Simulation summary

r²SCAN predicts that monoclinic LuY7AsP3Te4 (C2/m) (far configuration) has a minimum Lu–Lu separation of 5.530 angstrom. HSE gives LuIn8As9 (Cm) (middle pair) a minimum Lu–Lu separation of 6.127 angstrom. GGA-PBEsol gives monoclinic LuSr5O12 (Cm) (near pair) a minimum Lu–Lu separation of 2.991 angstrom.